First-principles data

Task: estimate the optB88-vdW//r2SCAN+rVV10 result for the reaction O-H* + HfCp(NMe2)3 → O-Hf(C5H5)(NMe2)2* + HNMe2 (HfCp(NMe2)3 = (cyclopentadienyl)tris(dimethylamido)hafnium) at a full inhibitor layer of butyltrihydroxysilane (bound by Si(nBu)(OH)3 + H* → SiC4H11O2* + H2O; 2.8 per nm²), less one molecule per cell, on a-SiO2 with a surface OH coverage of 4.1 per nm² (slab cell with a surface area of 1.45 nm²) (remark: not checked against measurements; one patch of a glass that a learned potential made; the slab has a lower form).
Answer: energy of the transition state with respect to the separated reactants -1.53 eV, change in transition-state energy due to the inhibitor (inhibited − uninhibited, most favorable site on each) 0.37 eV, final-state energy with products adsorbed, relative to reactants at infinite separation -2.17 eV and reaction energy including product desorption, relative to the separated reactants -1.24 eV

Task: estimate the rev-vdW-DF2//r2SCAN+rVV10 result for the reaction O-H* + Ru(EtCp)2 → O-Ru(EtCp)* + EtCpH (Ru(EtCp)2 = bis(ethylcyclopentadienyl)ruthenium) at a full inhibitor layer of (dimethylamino)trimethylsilane (bound by SiMe3(NMe2) + H* → SiC3H9* + C2H7N; 2.0 per nm²), less one molecule per cell, on β-Si3N4(0001) slab carrying 6.0 OH and 6.0 NH surface groups per nm² (slab cell with a surface area of 1.50 nm²) (remark: not checked against measurements; from a constrained structure, not a true saddle; the slab has a lower form).
Answer: energy of the transition state with respect to the separated reactants 0.20 eV, activation barrier from the adsorbed state 1.19 eV and change in transition-state energy due to the inhibitor (inhibited − uninhibited, most favorable site on each) -0.65 eV

Task: estimate the rev-vdW-DF2//r2SCAN+rVV10 result for the reaction [C4H10O3P]H* + Hf(NMe2)4 → [C4H10O3P]Hf(NMe2)3* + HNMe2 (Hf(NMe2)4 = tetrakis(dimethylamido)hafnium) at a full inhibitor layer of butylphosphonic acid (bound by BuPO3H2 → PC4H10O3* + ½ H2; 5.7 per nm²) on bare Ru(0001) (1.57 nm² cell) (remark: not checked against measurements; a lower path may exist; from a constrained structure, not a true saddle; the reference layer relaxed to a lower form).
Answer: energy of the transition state with respect to the separated reactants 5.43 eV and activation barrier from the adsorbed state 5.99 eV

Task: estimate the rev-vdW-DF2//r2SCAN+rVV10 result for the reaction [C5H14NSi]* + MoCp2H2 → H* + [C5H14NSi]MoH(C5H5)2* (MoCp2H2 = bis(cyclopentadienyl)dihydridomolybdenum) at a full inhibitor layer of (dimethylamino)trimethylsilane (bound by SiMe3(NMe2) → SiC5H14N* + ½ H2; 2.0 per nm²) on clean W(110) (slab cell with a surface area of 1.48 nm²) (remark: not checked against measurements; a structure isn't fully relaxed; from a constrained structure, not a true saddle).
Answer: energy of the transition state with respect to the separated reactants 3.70 eV and activation barrier from the adsorbed state 4.27 eV

Q: What does optB88-vdW//r2SCAN+rVV10 give for the reaction O-H* + HfCp(NMe2)3 → O-Hf(C5H5)(NMe2)2* + HNMe2 (HfCp(NMe2)3 = (cyclopentadienyl)tris(dimethylamido)hafnium) at a full inhibitor layer of butylphosphonic acid (bound by BuPO3H2 + OH* → PC4H10O3* + H2O; 3.3 per nm²), less one molecule per cell, on a-HfO2 with a surface OH coverage of 6.7 per nm² (slab cell with a surface area of 1.19 nm²) (remark: not checked against measurements; from a constrained structure, not a true saddle; one patch of a glass that a learned potential made)?
A: The energy of the transition state with respect to the separated reactants is -1.23 eV, the activation barrier from the adsorbed state is 0.27 eV and the change in transition-state energy due to the inhibitor (inhibited − uninhibited, most favorable site on each) is 0.51 eV.

Task: estimate the optB88-vdW//r2SCAN+rVV10 result for the reaction O-H* + WF6 → O-WF5* + HF at a full inhibitor layer of acetic acid (bound by AcOH + OH* → C2H3O2* + H2O; 5.4 per nm²), less one molecule per cell, on a-Al2O3 with a surface OH coverage of 7.2 per nm² (slab cell with a surface area of 1.11 nm²) (remark: not checked against measurements; one patch of a glass that a learned potential made; the reference layer relaxed to a lower form; the slab has a lower form).
Answer: energy of the transition state with respect to the separated reactants 1.05 eV, activation barrier from the adsorbed state 1.71 eV, change in transition-state energy due to the inhibitor (inhibited − uninhibited, most favorable site on each) 1.68 eV, final-state energy with products adsorbed, relative to reactants at infinite separation 0.57 eV and reaction energy including product desorption, relative to the separated reactants 0.28 eV